At the DD-PBE0 on HSE06 geometries level, a defect pair of a Ti-for-Hf substitution and the O self-interstitial ($\mathrm{Ti_{Hf}}$–$\mathrm{O_{i}}$) in ferroelectric orthorhombic hafnium oxide (charge +1, spin 1/2, about C1 symmetry, nucleus: Hf with 7 O at 2.03 to 2.25 Å, 4.61 Å from the atom with the most spin) (remark: this charge is never the stable one; the electron may be partly the host's own; the isotropic part lacks core polarization) shows an isotropic ¹⁷⁷Hf hyperfine coupling a of 3.58 MHz and an axial ¹⁷⁷Hf hyperfine coupling b (A∥ = a + 2b) of 0.56 MHz. According to DD-PBE0 on HSE06 geometries, a defect pair of a Hf-for-Al substitution and a Si-for-Al substitution (HfAl–SiAl) in alpha-alumina (charge -1, spin 1/2, about C3 symmetry, nucleus: Hf with 6 O at 1.99 to 2.22 Å, part of the defect, 2.66 Å from the atom with the most spin) (remark: this charge is never the stable one; the isotropic part lacks core polarization) has an isotropic ¹⁷⁷Hf hyperfine coupling a of 28.3 MHz and an axial ¹⁷⁷Hf hyperfine coupling b (A∥ = a + 2b) of 1.53 MHz. At the HSE06 level, a S-for-O substitution (SO) in ordered Hf$_{0.5}$Zr$_{0.5}$O$_2$ (Pc, no. 7) (polar orthorhombic phase, Hf and Zr in alternate (001) planes, charge -1, spin 1/2, on the O site with 1 Hf and 2 Zr at a mean 2.11 Å, about C1 symmetry, nucleus: Hf with 7 O at 2.06 to 2.24 Å, 3.29 Å from the atom with the most spin) (remark: hardly checked against measurements for such a metal; the isotropic part lacks core polarization) shows an isotropic ¹⁷⁷Hf hyperfine coupling a of 15.9 MHz and an axial ¹⁷⁷Hf hyperfine coupling b (A∥ = a + 2b) of -0.83 MHz. At the PBEsol on HSE06 geometries level, a defect pair of a Si-on-Hf antisite and a Si-on-Hf antisite (SiHf–SiHf) in zircon-type hafnium silicate (charge +1, spin 1/2, about C1 symmetry, nucleus: Hf with 8 O at 2.07 to 2.30 Å, 4.23 Å from the atom with the most spin) (remark: the isotropic part lacks core polarization) shows an isotropic ¹⁷⁷Hf hyperfine coupling a of -1.43 MHz and an axial ¹⁷⁷Hf hyperfine coupling b (A∥ = a + 2b) of 0.14 MHz.